First-principles data

elementary step SiI3OH* → SiI3* + OH* over Mo/Si-terminated MoSi2(110) (tetragonal phase) by harmonic transition-state theory on optB88-vdW//rev-vdW-DF2 (remark: the same calculation in rev-vdW-DF2 missed its lab check on barriers) => log10 of the forward rate constant in s⁻¹ (200 °C) -0.2, log10 of the forward rate constant in s⁻¹ (300 °C) 2.1, log10 of the forward rate constant in s⁻¹ (400 °C) 3.7, log10 of the backward rate constant in s⁻¹ (300 °C, per site at unit coverages) 3.1, log10 of the reaction probability per collision from the gas (300 °C) 0.0
dissociation of adsorbed Hf(NH)I3 into adsorbed HfNI3 and H on the Hf/N-terminated HfN(100) surface by harmonic transition-state theory on optB88-vdW//rev-vdW-DF2 (remark: the same calculation in rev-vdW-DF2 missed its lab check on barriers) => log10 of the forward rate constant in s⁻¹ (200 °C) -4.5, log10 of the forward rate constant in s⁻¹ (300 °C) -1.5, log10 of the forward rate constant in s⁻¹ (400 °C) 0.6, log10 of the backward rate constant in s⁻¹ (300 °C, per site at unit coverages) -0.5
reaction HCOOH* → HCO* + OH* on Ru(0001) precovered with 1.3 hfac per nm², 1.59 nm² cell, hfac: hexafluoroacetylacetonate by harmonic transition-state theory on RPBE//rev-vdW-DF2 (remark: an adsorbed state may be short-lived) => log10 of the forward rate constant in s⁻¹ (200 °C) 5.4, log10 of the forward rate constant in s⁻¹ (300 °C) 6.6, log10 of the forward rate constant in s⁻¹ (400 °C) 7.5
reaction Ru(EtCp)* → Ru* + (EtCp)* on Al/Ru-terminated RuAl(110) by harmonic transition-state theory on r²SCAN+rVV10//rev-vdW-DF2 (remark: the same calculation in rev-vdW-DF2 missed its lab check on barriers; DFT didn't follow the whole path; the slab's lower magnetic state isn't used) => log10 of the forward rate constant in s⁻¹ (200 °C) -9.7, log10 of the forward rate constant in s⁻¹ (300 °C) -5.7, log10 of the forward rate constant in s⁻¹ (400 °C) -2.8, log10 of the backward rate constant in s⁻¹ (300 °C, per site at unit coverages) 3.2
reaction Cu(hfac)(vtms)* → Cu(CF3C(O)CC(CF3)O)(vtms)* + H* on Al-terminated θ-CuAl2(001) precovered with 15.9 Al per nm², 1.83 nm² cell, hfac: hexafluoroacetylacetonate, vtms: vinyltrimethylsilane, SiC5H12 by harmonic transition-state theory on optB88-vdW//rev-vdW-DF2 (remark: the same calculation in rev-vdW-DF2 missed its lab check on clean surfaces' barriers; the surface itself rearranges; a bond is so stretched that an adsorbate may be little more than its pieces; an adsorbed state may be short-lived; it may split as it lands; the barrier may be far too high, as the path may not begin at the reactant's lowest pose; may be too fast, as any rise to the separated fragments isn't counted) => log10 of the forward rate constant in s⁻¹ (200 °C) -11.3, log10 of the forward rate constant in s⁻¹ (300 °C) -6.9, log10 of the forward rate constant in s⁻¹ (400 °C) -3.8
Al(N(CH3)2)Cl2* → AlCl2* + N(CH3)2* on the Al-terminated Ni2Al3(10-11) surface by harmonic transition-state theory on optB88-vdW//rev-vdW-DF2 (remark: the same calculation in rev-vdW-DF2 missed its lab check on barriers) => log10 of the forward rate constant in s⁻¹ (200 °C) 3.3, log10 of the forward rate constant in s⁻¹ (300 °C) 5.2, log10 of the forward rate constant in s⁻¹ (400 °C) 6.5, log10 of the backward rate constant in s⁻¹ (300 °C, per site at unit coverages) 7.9, log10 of the reaction probability per collision from the gas (300 °C) 0.0
H2O2* → 2 OH* step on the Rh(111) surface at an EtCp precoverage of 1.9 per nm², 1.57 nm² cell by harmonic transition-state theory on rev-vdW-DF2 (remark: this method missed its lab check on clean surfaces' barriers) => log10 of the forward rate constant in s⁻¹ (200 °C) 13.0, log10 of the forward rate constant in s⁻¹ (300 °C) 13.1, log10 of the forward rate constant in s⁻¹ (400 °C) 13.1, log10 of the backward rate constant in s⁻¹ (300 °C, per site at unit coverages) -11.0
reaction Al(C2H5)(Cp)* → Al(Cp)* + C2H5* on Al-terminated NiAl(100) by harmonic transition-state theory on rev-vdW-DF2 (remark: this method missed its lab check on barriers; an adsorbate's ring lies on the surface, and has nearly left its metal) => log10 of the forward rate constant in s⁻¹ (200 °C) 5.8, log10 of the forward rate constant in s⁻¹ (300 °C) 6.9, log10 of the forward rate constant in s⁻¹ (400 °C) 7.7, log10 of the backward rate constant in s⁻¹ (300 °C, per site at unit coverages) 3.6
Al(CH3)2Cl* → Al(CH3)2* + Cl* on I-precovered Al/Sc-terminated Al3Sc(111) (5.2 I/nm²), 1.16 nm² cell by harmonic transition-state theory on RPBE//rev-vdW-DF2 (remark: the layer rearranges into a higher form than its reference, and a lower one may exist; the saddle has no imaginary mode on a rigid slab; may be too fast, as any rise to the separated fragments isn't counted; the reactant is unbound in this method, so this means little) => log10 of the forward rate constant in s⁻¹ (200 °C) 7.8, log10 of the forward rate constant in s⁻¹ (300 °C) 8.6, log10 of the forward rate constant in s⁻¹ (400 °C) 9.2
Si(CH3)2(N(C(CH3)(NCH3))(CH3))* → Si(CH3)(N(C(CH3)(NCH3))(CH3))* + CH3* on the (0001) surface of cobalt by harmonic transition-state theory on rev-vdW-DF2 (remark: this method missed its lab check on barriers) => log10 of the forward rate constant in s⁻¹ (200 °C) 5.9, log10 of the forward rate constant in s⁻¹ (300 °C) 7.1, log10 of the forward rate constant in s⁻¹ (400 °C) 7.9, log10 of the backward rate constant in s⁻¹ (300 °C, per site at unit coverages) 6.0
H loss from adsorbed CH3CHCH2 to give CH2CHCH2* and H* on the Al/Co termination of CoAl(110) after preadsorption of 6.6 AlCl/nm², 0.91 nm² cell by harmonic transition-state theory on r²SCAN+rVV10//rev-vdW-DF2 (remark: the same calculation in rev-vdW-DF2 missed its lab check on clean surfaces' barriers; the layer rearranges into a higher form than its reference, and a lower one may exist; the slab's lower magnetic state isn't used) => log10 of the forward rate constant in s⁻¹ (200 °C) -0.3, log10 of the forward rate constant in s⁻¹ (300 °C) 2.0, log10 of the forward rate constant in s⁻¹ (400 °C) 3.7, log10 of the reaction probability per collision from the gas (300 °C, if the layer doesn't block it) -10.3
the reaction Ir(cod)(Cp)* → Ir(Cp)* + cod* on Ir(111) precovered with 5.6 CO per nm², 1.61 nm² cell, cod: 1,5-cyclooctadiene by harmonic transition-state theory on rev-vdW-DF2 (remark: this method missed its lab check on clean surfaces' barriers; the barrier may be too high, as the path starts above the reactants' lowest state; DFT didn't follow the whole path; may be too fast, as any rise to the separated fragments isn't counted) => log10 of the forward rate constant in s⁻¹ (200 °C) -6.4, log10 of the forward rate constant in s⁻¹ (300 °C) -3.0, log10 of the forward rate constant in s⁻¹ (400 °C) -0.6, log10 of the reaction probability per collision from the gas (300 °C, if the layer doesn't block it) -11.6
F transfer to the surface (TaF5* → TaF4* + F*) on the Si-terminated TaSi2(10-12) slab with a preadsorbed I layer of 6.5 atoms nm⁻², 1.53 nm² cell by harmonic transition-state theory on r²SCAN+rVV10//rev-vdW-DF2 (remark: the same calculation in rev-vdW-DF2 missed its lab check on clean surfaces' barriers; the surface itself rearranges; an adsorbed state may be short-lived; the search may have missed a lower arrangement of the layer; may be too fast, as any rise to the separated fragments isn't counted) => log10 of the forward rate constant in s⁻¹ (200 °C) -5.4, log10 of the forward rate constant in s⁻¹ (300 °C) -2.4, log10 of the forward rate constant in s⁻¹ (400 °C) -0.3
reaction MoO2(acac)2* → MoO2(CH3C(O)CC(CH3)O)(acac)* + H* on Mo(110) precovered with 1.7 acac per nm², 1.75 nm² cell, acac: acetylacetonate by harmonic transition-state theory on r²SCAN+rVV10//rev-vdW-DF2 (remark: the same calculation in rev-vdW-DF2 missed its lab check on clean surfaces' barriers; the barrier may be too high, as the path starts above the reactants' lowest state; the layer rearranges into a higher form than its reference, and a lower one may exist; the search may have missed a lower arrangement of the layer; may be too fast, as any rise to the separated fragments isn't counted) => log10 of the forward rate constant in s⁻¹ (200 °C) 5.9, log10 of the forward rate constant in s⁻¹ (300 °C) 7.3, log10 of the forward rate constant in s⁻¹ (400 °C) 8.2, log10 of the reaction probability per collision from the gas (300 °C, if the layer doesn't block it) 0.0
SiCl3CH3* → SiCl2CH3* + Cl* on the Si-terminated Mo5Si3(110) surface by harmonic transition-state theory on RPBE//rev-vdW-DF2 (remark: the reactant is unbound in this method, so this means little) => log10 of the forward rate constant in s⁻¹ (200 °C) 2.2, log10 of the forward rate constant in s⁻¹ (300 °C) 3.9, log10 of the forward rate constant in s⁻¹ (400 °C) 5.1
reaction C2H6* → 2 CH3* on Al/Cu-terminated η2-CuAl(001) (axes b < c < a) by harmonic transition-state theory on rev-vdW-DF2 (remark: this method missed its lab check on barriers) => log10 of the forward rate constant in s⁻¹ (200 °C) -10.2, log10 of the forward rate constant in s⁻¹ (300 °C) -6.1, log10 of the forward rate constant in s⁻¹ (400 °C) -3.2, log10 of the backward rate constant in s⁻¹ (300 °C, per site at unit coverages) -10.8, log10 of the reaction probability per collision from the gas (300 °C) -18.0
the reaction SiH3F* → SiH3* + F* on Si/Ti-terminated Ti5Si3(0001) by harmonic transition-state theory on r²SCAN+rVV10//rev-vdW-DF2 (remark: the same calculation in rev-vdW-DF2 missed its lab check on barriers; run without spin, with rev-vdW-DF2's change with spin added; the program warned about an electronic state; it probably has a faster way to split) => log10 of the forward rate constant in s⁻¹ (200 °C) 9.0, log10 of the forward rate constant in s⁻¹ (300 °C) 9.7, log10 of the forward rate constant in s⁻¹ (400 °C) 10.3, log10 of the backward rate constant in s⁻¹ (300 °C, per site at unit coverages) 0.1, log10 of the reaction probability per collision from the gas (300 °C) 0.0
conversion of Ta(CH3O)2(NH2)* to Ta(CH3OH)(CH3O)(NH)* on N-terminated ε-TaN(10-11) by harmonic transition-state theory on RPBE//rev-vdW-DF2 => log10 of the forward rate constant in s⁻¹ (200 °C) -2.3, log10 of the forward rate constant in s⁻¹ (300 °C) 0.3, log10 of the forward rate constant in s⁻¹ (400 °C) 2.1, log10 of the backward rate constant in s⁻¹ (300 °C) 8.9
Si2Cl6* → SiCl2SiCl3* + Cl* on the Si-terminated NiSi2(111) surface with 5.2 CH2CHCH2/nm² preadsorbed, 1.15 nm² cell by harmonic transition-state theory on RPBE//rev-vdW-DF2 (remark: the surface itself rearranges; the layer has a lower arrangement that the search missed; the search may have missed a lower arrangement of the layer; the barrier may be too low, as DFT didn't follow the whole path; may be too fast, as any rise to the separated fragments isn't counted; the reactant is unbound in this method, so this means little) => log10 of the forward rate constant in s⁻¹ (200 °C) -21.5, log10 of the forward rate constant in s⁻¹ (300 °C) -15.5, log10 of the forward rate constant in s⁻¹ (400 °C) -11.2
splitting of CH3C(C)O* into CH3CC* and O* on Si-terminated RhSi(011) in the MnP structure type, indexed with b < a < c, precovered by 15.2 Si per square nanometre, 1.58 nm² cell by harmonic transition-state theory on optB88-vdW//rev-vdW-DF2 (remark: the same calculation in rev-vdW-DF2 missed its lab check on clean surfaces' barriers; the surface itself rearranges; the barrier may be too high, as the path starts above the reactants' lowest state) => log10 of the forward rate constant in s⁻¹ (200 °C) 1.1, log10 of the forward rate constant in s⁻¹ (300 °C) 3.1, log10 of the forward rate constant in s⁻¹ (400 °C) 4.6
Si3H8* → SiH3SiH2SiH2* + H* on the Si-terminated NbSi2(10-12) surface with 3.9 N(CH3)2/nm² preadsorbed, 1.53 nm² cell by harmonic transition-state theory on RPBE//rev-vdW-DF2 (remark: an adsorbed state may be short-lived; it may split as it lands; the surface itself rearranges; the layer rearranges into a higher form than its reference, and a lower one may exist; the reactant is unbound in this method, so this means little) => log10 of the forward rate constant in s⁻¹ (200 °C) -0.4, log10 of the forward rate constant in s⁻¹ (300 °C) 1.3, log10 of the forward rate constant in s⁻¹ (400 °C) 2.5
the reaction N(CH3)2* → CH3NCH2* + H* on Pt(111) by harmonic transition-state theory on RPBE//rev-vdW-DF2 => log10 of the forward rate constant in s⁻¹ (200 °C) 10.9, log10 of the forward rate constant in s⁻¹ (300 °C) 11.3, log10 of the forward rate constant in s⁻¹ (400 °C) 11.7, log10 of the backward rate constant in s⁻¹ (300 °C, per site at unit coverages) 7.7
cleavage of one H atom from adsorbed NH2 to form NH* and H* on the Sc/Si termination of ScSi(010) (axes chosen so that c < a < b) by harmonic transition-state theory on r²SCAN+rVV10//rev-vdW-DF2 (remark: the same calculation in rev-vdW-DF2 missed its lab check on barriers) => log10 of the forward rate constant in s⁻¹ (200 °C) -6.8, log10 of the forward rate constant in s⁻¹ (300 °C) -3.2, log10 of the forward rate constant in s⁻¹ (400 °C) -0.7, log10 of the backward rate constant in s⁻¹ (300 °C, per site at unit coverages) 1.2
H transfer from adsorbed CH3CH(CH2)NCHCH to the Ni/Si-terminated NiSi(010) surface (unit cell with b < a < c) to give CH3CH(CH)NCHCH* and H* by harmonic transition-state theory on r²SCAN+rVV10//rev-vdW-DF2 (remark: the same calculation in rev-vdW-DF2 missed its lab check on barriers) => log10 of the forward rate constant in s⁻¹ (200 °C) -0.1, log10 of the forward rate constant in s⁻¹ (300 °C) 2.2, log10 of the forward rate constant in s⁻¹ (400 °C) 3.8, log10 of the backward rate constant in s⁻¹ (300 °C, per site at unit coverages) 5.4